Q: What does rev-vdW-DF2 give for the band of the skeletal bend at Hf bonded to five O (mixed with the Hf-O stretch of O bonded to two Hf; skeletal bend at Hf bonded to seven O; the higher in wavenumber of 2 such; one mode per cell) at the reacting site after the step O-H* + Hf(OMe)4 → O-Hf(OMe)3* + MeOH on hydroxylated (-111) face of monoclinic-phase HfO<sub>2</sub> with singly coordinated OH at 2.3 nm⁻² and bridging OH at 2.3 nm⁻² (1.3 nm² cell) (remark: such values missed their lab check in r2SCAN+rVV10; the product may have lower forms)?
A: The harmonic wavenumber is 529 cm^-1.

Task: estimate the transition-state theory on r2SCAN+rVV10 result for tetrakis(tert-butoxo)hafnium adsorbed on a full inhibitor layer of butanethiol (bound by BuSH → C4H9S* + ½ H2; 6.1 per nm²), less one molecule per cell, on bare Cu(111) surface (1.48 nm² cell, gas at 10 Pa) (remark: not checked against measurements; with estimated vibrations).
Answer: log10(equilibrium coverage) of the molecularly adsorbed species at 250 °C, as a fraction of sites and with reactions neglected -9.4

Task: estimate the r2SCAN-D4//PBE0-D3(BJ) result for the gas-phase reaction MoO2(iPr-amd)2 + H2 → MoO2H(iPr-amd) + HiPr-amd (iPr-amd: N,N'-diisopropylacetamidinato) (remark: not checked against measurements).
Answer: reaction enthalpy change, ΔH<sub>rxn</sub> (298 K) 79.6 kJ mol⁻¹

Task: estimate the HSE06 ΔSCF result for an O atom (bonded to 2 Si at 1.60 to 1.61 Å with an angle of 151°; 5.5 Å from the defect's centre; 3.6 Å into the amorphous SiO2 from the interface) at interstitial O (charge 0; 6.2 Å into the amorphous SiO2 from the interface) in a stack of o-HfO<sub>2</sub>(100) on a-SiO<sub>2</sub> (remark: atoms' shifts narrowly missed their lab check; one small model of the interface; includes this model's interface dipole).
Answer: core-level O 1s binding-energy shift (relative to the mean line inside the orthorhombic HfO2 without the defect) 1.90 eV

Task: estimate the B2GP-PLYP-D3(BJ)//ωB97X-D3(BJ) result for the dissociative attachment process e + ScHCl<sub>2</sub> → H⁻ + ScCl<sub>2</sub> in the gas phase (remark: not checked against measurements).
Answer: thermochemical threshold E<sub>th</sub>(0 K) 2.54 eV

Q: What does HSE06 on r2SCAN geometries give for an In atom (neighbours O at 2.13, 2.14, 2.18 and 2.20 Å; nearest metal Zn at 3.16 Å; 2.08 Å from the defect) with the most spin in its sphere at an O vacancy (charge +1; the missing O was bonded to 2 In and 2 Zn; nearest metals Zn at 2.0 Å, In at 2.1 Å, In at 2.4 Å, Zn at 2.8 Å and In at 3.4 Å) in a-In–Ga–Zn–O with cation ratio In:Ga:Zn = 2:1:3 (remark: not checked against measurements; a learned potential made the glass; it may ionize in a larger cell; this method's Ga and In couplings were 30 to 70% too small in two measured radicals; the isotropic part lacks core polarization; this form is never the stable one in HSE06)?
A: The ¹¹⁵In isotropic hyperfine coupling constant is 4261 MHz, the A<sub>min</sub>(¹¹⁵In) (hyperfine principal value of smallest magnitude) is 4194 MHz, the intermediate-magnitude principal value of the ¹¹⁵In hyperfine tensor is 4197 MHz and the ¹¹⁵In hyperfine interaction along the principal axis of strongest coupling is 4390 MHz.

Task: estimate the r2SCAN ΔSCF on r2SCAN+rVV10 geometries result for a Br atom (in Br3Ti; bonded to Ti, and to Si of the surface; one of 2 alike) of reacted TiBr4 (split into Br3Ti (on Si) and Br (on Si)) on bare Si(100), with buckled dimers (p(2×2)) (coverage 0.85 per nm²) (remark: its lab check passed, but had no case like this; other products may be lower).
Answer: Br 3d5/2 binding energy (referenced to the vacuum level of the adsorbate-free surface, calibrated to one measured line) 74.92 eV

Task: estimate the r2SCAN result for chromium substituting for indium in cubic indium(III) oxide (C2-symmetric In site, charge +1, 2 unpaired electrons).
Answer: off-center displacement of Cr 0.03 Å